First-principles data

Formula, Symmetry, System, Theory, Remark, Result, observed
CoMnVS4, Cm, moments aligned ↑↑↓, HSEsol, doubtful: it includes the strain energy of another functional's geometry, E − E(FM start) 274.9 meV per Mn atom, -
Hg2ZnSeTe2, P3m1, -, r²SCAN, -, V/N 31.2 Å3/atom, -
NiCu4Al2, I4mm, -, optB86b-vdW, doubtful: it includes the strain energy of another functional's geometry, E_f -0.05 eV/atom, -
Li8ZrSnO8, Amm2, -, MACE-MPA-0 (machine-learned potential), without LO-TO splitting, highest optical phonon frequency at Γ 676 cm-1, -
RbKS, Pnma, -, r²SCAN, -, V/N 32.5 Å3/atom, -
Sc2In2As3F3, C2, -, r²SCAN, -, median of the optical transition energies 3.041 eV, -
Zr2WAu, P4/mmm, -, r²SCAN, -, bulk modulus K 153 GPa, -
rhombohedral LaCuO3, -, -, PBEsol+DMFT, -, largest paramagnetic-state d-shell local moment at long times 0.118 μB; largest unscreened (instantaneous) d-shell local moment 0.941 μB; quasi-particle mass in units of the bare band mass 1.323, -
Y3Rh2Pt, P4/mmm, -, HSE06, -, second-order elastic constant C11 99.57 GPa; second-order elastic constant C12 138.4 GPa; second-order elastic constant C13 112.8 GPa; second-order elastic constant C33 116.1 GPa; second-order elastic constant C44 36.22 GPa, -
Y2CoIr2Au, C2/m, -, r²SCAN, -, magnetization M 0.32 μB per atom, -
Zr6CN4O, C2, under biaxial strain of -3% in the (001) plane, HSE06, -, computed electronic band gap 0.00 eV, -
TaIrCo4, F-43m, "(001) biaxial strain, ε∥ = +1.5%, ε⊥ = 0", HISS, -, magnetization M 1.26 μB per atom, -
Sn5Ge4Si3, P3m1, -, GGA-PBEsol, -, V/N 26.6 Å3/atom, -
MnNi3S4, P-43m, -, PET-OMat-S (machine-learned potential), -, E_f -0.51 eV/atom, -
HfMn2As2, I4/mmm, under biaxial strain of +1% in the (110) plane, GGA-PBEsol, -, V/N 14.7 Å3/atom, -
galena (PbS), Fm-3m, -, LDA, -, computed electronic band gap 0.00 eV, band gap 0.4 eV (298 K)